Calculated properties

r²SCAN+rVV10 run on m-Hf0.5Zr0.5O2 (011) slab in vacuum (P21/c, 8 cation layers), cations ordered in alternating Hf and Zr planes, 1 HF per surface, in-plane cell area 38 Å² (remark: not checked against measurements; sensitive to the arrangement of H) finished: out-of-plane distance between metal-ion layers 7 and 8, numbered from the termination with the higher vacuum level = 1.414 Å